First-principles data

| Crystal | Symmetry | Method | Altermagnetic stabilisation energy, min E$_{other}$ − min E$_{AM}$ [meV per magnetic atom] |
|---|---|---|---|
| La$_5$Co$_2$Cu$_2$ | Ima2 | DFT (r2SCAN) | 0.6 |
| Ti$_{11}$Co$_4$Al$_9$ | Cmmm | DFT (r2SCAN) | 3.3 |
| YZr$_2$Ti$_2$ | P4/mbm | DFT (r2SCAN) | 2.1 |
| Nb2Co2Al | P4/mbm | DFT (r2SCAN) | 5.4 |